{"formula": "Co₂CrV₃(PO₄)₆", "sg": "P1", "xc": "r²SCAN+U shifted to the HSE06 gap", "principal refractive index at 589 nm (axis inclined 18° to c)": 1.53, "refractive index at 589 nm for light polarized at 44° to a": 1.71, "real part of the refractive index at 589 nm with the electric field 47° off the b axis": 1.79}
{"formula": "RbSiHSe₃", "sg": "C2/m", "xc": "r²SCAN+rVV10 shifted to the HSE06 gap", "refractive index at 589 nm for light polarized at 24° to a": 2.24, "real part of the refractive index for E ∥ b at 589 nm": 2.29, "principal refractive index at 589 nm (axis inclined 44° to c)": 2.54}
{"formula": "Zn2InRuO6", "sg": "C2/c", "xc": "r²SCAN shifted to the HSE06 gap", "refractive index at 589 nm for light polarized at 25° to a": 2.42, "real part of the refractive index at 589 nm with the electric field 26° off the b axis": 2.43, "principal refractive index at 589 nm (axis inclined 8° to c)": 2.78}
{"formula": "RbCuTiSeS₂", "sg": "P2₁/m", "xc": "r²SCAN shifted to the HSE06 gap", "real part of the refractive index for E ∥ b at 589 nm": 2.86, "refractive index at 589 nm for light polarized at 30° to a": 2.76, "principal refractive index at 589 nm (axis inclined 54° to c)": 4.68}
{"formula": "SrAuTeO₆", "sg": "C2", "xc": "r²SCAN shifted to the HSE06 gap", "principal refractive index at 589 nm (axis inclined 19° to c)": 2.29, "real part of the refractive index at 589 nm with the electric field 14° off the b axis": 2.47, "refractive index at 589 nm for light polarized at 12° to a": 4.28}
{"formula": "C₆H₇O₂P", "sg": "Pna2₁", "xc": "r²SCAN+rVV10 shifted to the HSE06 gap", "refractive index along the a axis at 589 nm": 1.66, "real part of the refractive index for E ∥ b at 589 nm": 1.82, "RI at 589 nm (along c)": 1.90}
{"formula": "Tl₂HfSe₃", "sg": "P2₁/m", "xc": "r²SCAN+rVV10 shifted to the HSE06 gap", "RI at 589 nm (along c)": 3.44, "refractive index at 589 nm normal to the bc plane": 3.60, "real part of the refractive index for E ∥ b at 589 nm": 3.76}
{"formula": "MnFeGaO₄", "sg": "Imma", "xc": "r²SCAN+U shifted to the HSE06 gap", "refractive index along the a axis at 589 nm": 2.28, "real part of the refractive index for E ∥ b at 589 nm": 2.25, "RI at 589 nm (along c)": 2.23}
{"formula": "Ra₂Po₃", "sg": "P1̄", "xc": "r²SCAN+rVV10 shifted to the HSE06 gap", "real part of the refractive index at 589 nm with the electric field 53° off the b axis": 2.73, "principal refractive index at 589 nm (axis inclined 29° to c)": 2.73, "real part of the refractive index at 589 nm with the electric field 50° off the b axis": 2.74}
{"formula": "CsRbMoO₄", "sg": "P2₁/m", "xc": "r²SCAN shifted to the HSE06 gap", "refractive index n for 589 nm light polarised almost normal to the a–b plane": 1.76, "refractive index at 589 nm for light polarized at 8° to a": 1.79, "real part of the refractive index for E ∥ b at 589 nm": 1.79}
{"formula": "KNa₃Zr₂Se₆", "sg": "C2/m", "xc": "r²SCAN+rVV10 shifted to the HSE06 gap", "refractive index n for 589 nm light polarised almost normal to the a–b plane": 2.77, "real part of the refractive index for E ∥ b at 589 nm": 2.93, "refractive index at 589 nm for light polarized at 5° to a": 3.02}
{"formula": "C₃₀H₃₂N₆O₂", "sg": "P1̄", "xc": "r²SCAN+rVV10 shifted to the HSE06 gap", "principal refractive index at 589 nm (axis inclined 40° to c)": 1.59, "refractive index at 589 nm for light polarized at 22° to a": 1.86, "real part of the refractive index at 589 nm with the electric field 34° off the b axis": 2.06}
{"formula": "MgAl2Se4", "sg": "P-42m", "xc": "r²SCAN+rVV10 shifted to the HSE06 gap", "refractive index perpendicular to the c axis at 589 nm": 2.38, "RI at 589 nm (along c)": 2.36}
{"formula": "KV(HPO₃)₂", "sg": "Cmc2₁", "xc": "r²SCAN+U shifted to the HSE06 gap", "refractive index along the a axis at 589 nm": 1.71, "real part of the refractive index for E ∥ b at 589 nm": 1.68, "RI at 589 nm (along c)": 1.63}
{"formula": "beta-vanadia", "sg": "P2₁/m", "xc": "r²SCAN+rVV10 shifted to the HSE06 gap", "principal refractive index at 589 nm (axis inclined 25° to c)": 2.42, "real part of the refractive index for E ∥ b at 589 nm": 2.69, "refractive index at 589 nm for light polarized at 25° to a": 2.73, "expt.": "V2O5 (Pmmn): refractive index 2.42"}
{"formula": "Ag3Bi3TiS8", "sg": "R-3m", "xc": "r²SCAN shifted to the HSE06 gap + spin-orbit coupling", "refractive index perpendicular to the c axis at 589 nm": 3.98, "RI at 589 nm (along c)": 4.28}